Calculated properties

When PtMo3SSe4Te3 (Pm, #6) is calculated with rev-vdW-DF2 (remark: doubtful: the cell and its end members may not have kept one structure), the ΔH_mix relative to Mo4SSe4Te3 (Pm) and Pt4SSe4Te3 (Pm) is 15.20 meV atom⁻¹.

We ran HSE06@PBE on a neutral Se vacancy (site 6 of 7) in Ga8Se7S (P1) (32-atom cell) (remark: doubtful) and found that its calculated width of the largest electronic gap close to EF is 0.683 eV.

When In4GaSb5 (Imm2) is calculated with PET-MAD-S 1.6 (machine-learned potential), the θD from elastic constants is 205.5 K.

We ran DFT-LDA on Al4ZrTiO10 (Amm2) (remark: doubtful: the cell and its end members may not have kept one structure) and found that its ΔH_mix relative to Al2TiO5 (Cmcm) and Al2ZrO5 (Cmcm) is 3.445 meV atom⁻¹.

When SnHfSe2S2 (P1, #1) is calculated with DFT-LDA (remark: doubtful: it includes the strain energy of another functional's geometry), the ΔH_mix relative to HfSnS4 (Pc) and HfSnSe4 (Pc) is 13.68 meV atom⁻¹.

When the (010) face of InLa6Mg (Cm, #8) (5.6 Å thick) is calculated with DFT (PBE), the density of electronic states g(E) within roughly 0.2 eV on either side of the Fermi level is 1.758 states/eV per atom.

When the (010) surface of NaO2 (Pnnm) (13.9 Å film) is calculated with r2SCAN meta-GGA, the work function Φ is 5.08 eV.

When AlGaLi2O4 (C2/m, #12) is calculated with SevenNet-0 (machine-learned potential) (remark: without LO-TO splitting), the top zone-centre optical mode is 590 cm^-1.

We ran MACE-MPA-0 (machine-learned potential) on substitutional sulfur on the tellurium site (STe) in MoWSe2Te2 (P-6m2, #187) (1 out of 8) (remark: doubtful: it includes the strain energy of another functional's geometry) and found that its substitution energy E_sub is -0.90 eV.

We ran SevenNet-l3i5 (machine-learned potential) on GaAl5N6 (P31m, #157) and found that its mean atomic volume is 10.8 A^3/atom.

When MoGeSi (C2/m) is calculated with DFT (PBEsol), the θD from elastic constants is 629.1 K.

We ran DFT (PBEsol) on a neutral Zr-on-W antisite in ZrW2 (Fd-3m) (24-atom cell, W-rich) (remark: doubtful: it includes the strain energy of another functional's geometry) and found that its defect formation enthalpy ΔHf is 1.30 eV.